{"formula": "InAl2BSb4", "sg": "P3m1", "xc": "SCAN", "average DOS within approximately ±0.2 eV of the Fermi level [states/eV per atom]": 0.069}
{"formula": "YScIn2N4", "sg": "R-3m", "xc": "PBE", "remark": "doubtful: it includes the strain energy of another functional's geometry", "formation energy [eV per atom]": -0.91}
{"formula": "ordered Ge0.5Si0.5O2", "sg": "P2", "case": "under uniaxial strain of -1.5% in the [001] direction, other dimensions fixed", "xc": "r2SCAN", "effective mass of electrons [m₀]": 0.50}
{"formula": "Pb2SnTiO6", "sg": "Pmm2", "xc": "PBEsol", "effective mass of electrons [m₀]": 0.65}
{"formula": "ordered Mg0.5Zn0.5F2", "sg": "Cmmm", "xc": "SevenNet-0 (machine-learned potential)", "remark": "without LO-TO splitting", "ω_max(Γ) [1/cm]": 484}
{"formula": "Cd7SSe6", "sg": "Imm2", "xc": "PBEsol", "volume per atom [Å³/atom]": 27.7}
{"formula": "defect chalcopyrite CdGa2Te4", "sg": "I-4", "xc": "PBEsol", "calculated E_g (direct) [eV]": 1.105}
{"formula": "HfGe2Si3N8", "sg": "C2", "case": "-2% biaxial strain in the (001) plane", "xc": "PBEsol", "calculated band gap [eV]": 1.76}
{"formula": "silica", "sg": "Cc", "case": "at 2 GPa", "xc": "PBE+D3(BJ)", "effective mass of electrons [m₀]": 0.53, "observed": "SiO2 (amorphous): electron mass = 0.5 m_e (film, tunnelling effective mass, thermally grown thin oxide, Fowler-Nordheim tunnelling)"}
{"formula": "ordered MnP0.5As0.5", "sg": "Pmn21", "case": "under biaxial strain of -3% in the (001) plane", "xc": "PBEsol", "a [Å]": 3.134, "cell length b [Å]": 5.141, "c-axis length [Å]": 6.016, "mass per unit volume [g/cm^3]": 7.394, "mean nearest-neighbour (NN) spacing [Å]": 2.265, "shortest As–neighbor distance in the first coordination shell [Å]": 2.310}
{"formula": "tantala", "sg": "Cmmm", "xc": "PBE", "formation energy [eV per atom]": -2.85, "observed": "Ta2O5 (β, orthorhombic): formation enthalpy = -2047.3 kJ/mol, or -3.0313 eV/atom"}
{"formula": "Cu2NF", "sg": "P-4m2", "case": "under biaxial strain of +3% in the (001) plane", "xc": "PBEsol", "average DOS within approximately ±0.2 eV of the Fermi level [states/eV per atom]": 0.360, "average band velocity magnitude at E_F [10⁵ m/s]": 3.364}
{"formula": "NbSe2Br2", "sg": "C2/m", "xc": "PBE", "calculated band gap [eV]": 0.62}
{"formula": "Ag2ZnSiSe4", "sg": "P1", "xc": "PBE", "energy difference ΔE with respect to the I-4 ordered configuration [meV atom⁻¹]": 33.46}
{"formula": "NaFeAs2O7", "sg": "C2", "xc": "PBE+U", "volume per atom [Å³/atom]": 12.8}
{"formula": "WZrS3Se", "sg": "P3m1", "case": "+2.4% biaxial strain in the (0001) plane, other dimensions held", "xc": "r2SCAN+D3(BJ)", "energy relative to the unstrained structure [meV atom⁻¹]": 16.76, "average in-plane stress (tensile positive) [GPa]": 5.231}